dissociative electron ionisation of an isolated CoO(OH)2 molecule giving neutral Co(OH)2, O⁺ and 2 outgoing electrons by CCSD(T)//ωB97X-D3(BJ) (remark: not checked against measurements; a large triples correction) -> thermodynamic threshold (T = 0 K) 16.11 eV
Nb impurity at the bcc-Mo Σ11(113)[1-10] STGB, solute concentration at the boundary of 1 atom/0.99 nm² by RPBE (remark: the same calculation in r2SCAN missed its lab check) -> solute binding energy at the most stable site relative to a substitutional site in bulk Mo, negative if bound -0.50 eV
(101)-oriented alpha-cristobalite SiO2 with 4.9 Q3 Si-OH surface sites per nm², band of the antisymmetric deformation of CH3 bonded to N (mixed with the umbrella of CH3 bonded to N; 8 modes per cell) at the reacting site after the step O-H* + SiMe2(NMe2)2 → O-SiMe(NMe2)2* + CH4, cell area 1.6 nm² by DFT-PBEsol (remark: such values missed their lab check in r2SCAN+rVV10; the product may have lower forms) -> harmonic vibrational frequency (intensity-weighted average) 1427 cm-1
monoclinic HfO2 in P21/c, interstitial N next to interstitial N, charge -2, on the O site with 3 Hf at 2.04 to 2.14 Å by DFT-r2SCAN -> Bader charge on a single O atom at 3.4 Å from the defect centre, the higher of 2 distinct values there -1.26 e, net Bader charge of one oxygen atom located 3.7 Å from the centre of the defect -1.28 e, net Bader charge of one oxygen atom located 4.1 Å from the centre of the defect -1.36 e, net Bader charge of one oxygen atom located 5.0 Å from the centre of the defect -1.30 e
bare Cu(111), I atom (bonded to Hf, and to Cu of the surface; one of 2 alike) of intact adsorbed HfI4, coverage 1.14 per nm² by RPBE ΔSCF on r²SCAN+rVV10 geometries (remark: not checked against measurements) -> I 3d5/2 binding energy shift relative to I bonded to Hf in gas-phase HfI4 (work function of the adsorbate-free surface added) -1.89 eV
IGZO in P2/m, Al on the Zn site, Ga and Zn ordered in rows, charge +1, atom: O with 1 Al at 1.83 Å and 2 Ga at 1.96 to 1.97 Å, 1.8 Å from the defect by PBEsol ΔSCF on r²SCAN geometries (remark: such values missed their lab check) -> ΔEB(O 1s) relative to the same site in the perfect lattice 0.70 eV, O 1s core-level shift with respect to the site-averaged pristine bulk value 0.96 eV
free pair of neutral iridium and bismuth atoms, unrestricted formalism, lowest electronic state obtained by scalar-relativistic ωB97M-V (remark: unlike r2SCAN's) -> Nα − Nβ at R = 0.5 Å 2
amorphous In-Ga-Zn-O (In:Ga:Zn = 5:1:6), 30 In atoms, quenched, defect-free, sample ID 3 by LAK on r²SCAN geometries (remark: such values missed their lab check, which had only other elements; a learned potential made the glass) -> mean absolute ¹¹⁵In NQCC (C_Q) over all In nuclei 218 MHz, average absolute nuclear quadrupole coupling constant (C_Q) of ¹¹⁵In for the 3 sites with 4-fold oxygen coordination 373 MHz, average absolute nuclear quadrupole coupling constant (C_Q) of ¹¹⁵In for the 13 sites with 5-fold oxygen coordination 209 MHz, average absolute nuclear quadrupole coupling constant (C_Q) of ¹¹⁵In for the 14 sites with 6-fold oxygen coordination 193 MHz